Calculated properties

We ran DFT-HSE06 on a nanosheet of ZrSnS4 (zirconium tin sulfide) and found that its computed band gap is 1.17 eV.
When the Hf-Pd compound Hf2Pd [I4/mmm] (in the unit cell of Ti2Pd) is calculated with DFT-PBE, the mean distance to the nearest neighbour is 2.715 Å and the mean distance from the Hf site to its 14 nearest neighbours is 2.952 Å.
When ZrSnSe4 (zirconium tin selenide) [P2/m] is calculated with optB88-vdW, the density of states at the Fermi level is 0.293 states/eV per atom, the shear modulus (Hill average) is 14.51 GPa and the Young's modulus (Hill average) is 37.75 GPa.
We ran r²SCAN+rVV10 on In6Se5S [Cm] and found that its computed band gap is 0.77 eV.
We ran r²SCAN+rVV10 on MnZnO2 (manganese zinc oxide) [I41/amd] and found that its net magnetic moment is 1.25 μB per atom.
When Nb3VSe8 (niobium vanadium selenide) [P3m1] is calculated with DFT-PBE, the density of states within about 0.4 eV of the Fermi level is 0.637 states/eV per atom, the spin polarisation near the Fermi level is -6.78 % and the largest spin moment on one atom is 1.222 μB.
When NbSe2Br2 [C2/m] (+1.2% equibiaxial strain in (001)) is calculated with PBE+D3(BJ), the energy relative to the unstrained cell is 2.353 meV/atom and the mean in-plane stress, positive in tension is 1.224 GPa.
We ran vdW-DF-C09 on Hg2AsI [R3m] and found that its density of states within about 0.2 eV of the Fermi level is 0.042 states/eV per atom, its shear modulus (Hill average) is 5.97 GPa, its Young's modulus (Hill average) is 16.94 GPa, its elastic constant C33 is 37.60 GPa and its elastic constant C44 is 0.90 GPa.